{"formula": "zinc-blende InP", "sg": "F-43m", "case": "interstitial Na, charge +1", "xc": "HSE06", "on-site force constant of Na (in any direction) [eV/Å²]": 5.7}